First-principles data

compound & functional & remark & result \\
\hline
LaSi2 on β-Ga2O3(001) & r²SCAN with HSE06 band edges & this method failed its lab check & electron barrier -0.07 eV; hole barrier 4.26 eV \\
Ge (110) grown on LaLuO₃ (100) & r²SCAN+rVV10 with HSE06 band edges & - & valence offset (film less substrate) 3.54 eV; conduction offset (film less substrate) -2.35 eV \\
MnAs (101̄1)/HfS₂ (0001) & r²SCAN+rVV10 & this method failed a lab check: work of separation & work of separation 1.03 J/m² \\
Sb₂Te (0001)/TbMg (110) & r²SCAN+rVV10 & - & work of separation 1.98 J/m²; shortest distance across 2.78 Å; contact potential 0.77 eV \\
LaPO₄ (001) (monazite type) with a RuAl (110) overlayer & r²SCAN+rVV10 with HSE06 band edges & - & electron barrier 3.03 eV \\
junction between AlSb₀.₆₈₇₅As₀.₃₁₂₅ and In₀.₅₆₂₅Ga₀.₄₃₇₅As₀.₇₅Sb₀.₂₅, (001) orientation, at the in-plane lattice constant of In₀.₅₆₂₅Al₀.₄₃₇₅As & HSE06 + SOC & - & electron barrier from the first layer into the second -0.827 eV; hole barrier from the first layer into the second -0.157 eV; calculated first layer's gap 1.352 eV; calculated second layer's gap 0.368 eV \\
P61 In2Se3(10-10) on C2/m MgMoO4(010) & r²SCAN+rVV10 with HSE06 band edges & - & valence offset (film less substrate) 2.32 eV; conduction offset (film less substrate) -0.93 eV \\
GaSe (0001) [P6₃/mmc] grown on SnO₂ (100) & r²SCAN+rVV10 with HSE06 band edges & - & valence offset (film less substrate) 3.05 eV; conduction offset (film less substrate) 1.99 eV \\